DFT results

[rev-vdW-DF2] Ir(Me-amd)(CO)2 adsorbed on Ir(111) precovered with 5.6 NH per nm², 1.61 nm² cell, Me-amd: N,N'-dimethylacetamidinate (remark: the layer has a lower arrangement that the search missed; the search may have missed a lower arrangement of the layer): shortest bond from adsorbate Ir to surface Ir = 2.81 Å, shortest bond from adsorbate N to surface Ir = 2.12 Å, shortest bond from adsorbate C to surface Ir = 2.14 Å, Ir-N bond length within the adsorbate = 2.09 Å, longest C-N bond length within the adsorbate = 1.51 Å, C-C bond length within the adsorbate = 1.52 Å